Calculations on rhombohedral Ir₄GeSi (space group R3̄m) with MACE-MPA-0 (machine-learned potential) yield a lowest zone-center optical phonon frequency (negative if imaginary) of 86.36 cm^-1.
With GGA-PBEsol, we obtain for rhombohedral MgZn₅O₆ (space group R3) a θ_D from elastic constants of 409.9 K.